DFT results

GGA-PBEsol gives a neutral Sr vacancy in SrMg4Zn [Pmma] (48-atom cell) an average DOS within approximately ±0.4 eV of the Fermi level of 0.495 states/eV per atom.
LDA gives Ru4Al3Ge3 [No. 65] an average DOS within approximately ±0.4 eV of the Fermi level of 0.550 states/eV per atom.
r²SCAN predicts that Sr2Au2Sb [Immm] has an average DOS within approximately ±0.4 eV of the Fermi level of 0.421 states/eV per atom.
r2SCAN+rVV10 gives substitutional Si on the Ga site in Ir2ZnGa [No. 225] (1 in 8) an average DOS within approximately ±0.4 eV of the Fermi level of 0.241 states/eV per atom.
EV93 gives substitutional Ge on the O site in pyrite-type iridium oxide (1 in 32) an average DOS within approximately ±0.4 eV of the Fermi level of 0.614 states/eV per atom.
TASK gives V2W5C2N5 [No. 156] an average DOS within approximately ±0.4 eV of the Fermi level of 0.305 states/eV per atom.
AM05 predicts that L12 NbIr3 has an average DOS within approximately ±0.4 eV of the Fermi level of 0.445 states/eV per atom.
rMS-RPBEl gives a neutral Sb antisite on the Sr site in Sr4Sb3 [No. 220] (28-atom cell) an average DOS within approximately ±0.4 eV of the Fermi level of 0.593 states/eV per atom.